Computed values

Compound & Case & Theory & Intrinsic atomic orbital partial charge on silver [e] & IAO-derived net charge of bound NO$_3$ [e] & Hydroxo ligand charge q(OH) from IAO population analysis [e] & Intrinsic atomic orbital (IAO) charge of the most positive hydrogen [e] \\
\hline
aqueous [Ag(NO3)(OH)]⁻ & linear, singlet, ligand bound by 1 O; ligand, in any protonation state: nitrate & ωB97M-V/SMD//B3LYP-D4 with no outer waters & 0.69 & -0.88 & -0.81 & 0.366 \\